First-principles data

Within transition-state theory on r2SCAN+rVV10 with PBEsol's prefactor, a single Zn adatom at a type-A step edge (square microfacet) of Rh(111) (remark: this method missed its lab check on barriers; the slab's magnetism may be an artefact) is found to have a Γ_edge per path for hops along the step foot at 25 °C of 42000 s⁻¹, a Γ_edge per path for hops along the step foot at 100 °C of 1.7e+06 s⁻¹, a Γ_edge per path for hops along the step foot at 250 °C of 1.2e+08 s⁻¹ and a Γ_edge per path for hops along the step foot at 400 °C of 1.2e+09 s⁻¹.